DFT results

| formula | space group | case | theory | atomic volume [Å³ per atom] |
|---|---|---|---|---|
| RuNiSi4 | R-3m | at p = 10 GPa | DFT (PBEsol) | 13.2 |
| SnZnO2 | P4mm | - | r2SCAN+D3(BJ) | 16.8 |